First-principles data

crystal; case; method; remark; shortest bond from adsorbate Ga to surface F [angstrom]; largest change in Ga-C bond length on adsorption [angstrom]; largest change in C-H bond length on adsorption [angstrom]; largest change in d(C–C) from the free to the adsorbed molecule [angstrom]
GaEt3 adsorbed on fluorinated β-Ga2O3(010), with 2.9 terminal F and 8.7 bridging F per nm²; coverage 0.73 per nm², intact; r²SCAN+rVV10; "the surface is metastable, as it has a lower form; at best metastable, as a reacted form is lower in r2SCAN+rVV10"; 2.11; 0.044; 0.028; -0.010